Compound & Space group & Functional & Result \\
\hline
CuSeS & P2/m & r²SCAN & mean interband ε2 from 800 to 2500 nm 11 \\
C$_{10}$H$_9$BrO$_5$ & P$\bar{1}$ & r2SCAN+rVV10 & electron mass (at 13° from [1−1−1]) 1.4 m_e; electron mass (at 6° from [101]) 3.8 m_e; electron mass (at 16° from the normal to the ac plane) 14 m_e \\
AlGaPt$_2$Sr$_2$ & Ibam & r²SCAN & nearest neighbours (Pt–Al) 2.54 Å; nearest neighbours (Pt–Ga) 2.58 Å; nearest neighbours (Sr–Ga) 3.30 Å \\
Fe$_{14}$WSi & Cmmm & r²SCAN & nearest neighbours (Fe–Fe) 2.45 Å; nearest neighbours (Fe–Si) 2.49 Å; nearest neighbours (W–Fe) 2.49 Å \\
NpTl$_3$Sb$_2$Se$_6$ & C2/m & r2SCAN+rVV10 & formation energy -0.71 eV/atom \\
Ni$_7$GeSi$_2$ & I4/mmm & r²SCAN & volume 11.7 Å³/atom \\
LiThPdGe2 & I-4m2 & r²SCAN & states at the Fermi level per eV per atom of its element (Th 6d) 0.39; states at the Fermi level per eV per atom of its element (Th 5f) 0.18; states at the Fermi level per eV per atom of its element (Pd 4d) 0.15; states at the Fermi level per eV per atom of its element (Ge 4s) 0.013; states at the Fermi level per eV per atom of its element (Ge 4p) 0.22 \\
Hg$_2$Ag$_3$Cl$_8$ & C2/m & r2SCAN+rVV10 & net magnetic moment 0.03 μB/atom \\
Ni$_2$ZnAgF$_8$ & C2/m & HSE & computed least direct gap 2.39 eV \\
In$_2$Pd$_2$HfScLi$_2$ & P$\bar{4}$m2 & r²SCAN & wavelength (dip in reflectance) 510 nm; reflectance (dip in reflectance) 42 % \\
Ga$_3$Pd$_4$CaSr$_2$ & P$\bar{4}$m2 & r²SCAN & interband ε2 (0.5 eV) 84; interband ε2 (0.75 eV) 45; interband ε2 (1 eV) 24; interband ε2 (1.25 eV) 21; interband ε2 (1.5 eV) 18; interband ε2 (2 eV) 9.5 \\
Au$_6$AgBa$_2$Si & R$\bar{3}$m & r²SCAN & interband ε2 (3 eV) 6.4; interband ε2 (5 eV) 4.9 \\